| compound | symmetry | functional | density ρ [g/cm3] | energy above the lowest-energy combination of other phases [meV atom⁻¹] | E_coh [eV atom⁻¹] | Fermi-level density of states [per eV per atom] |
|---|---|---|---|---|---|---|
| Cu2HgGa | P4/nmm | r²SCAN | 11.03 | 148 | 2.71 | 0.28 |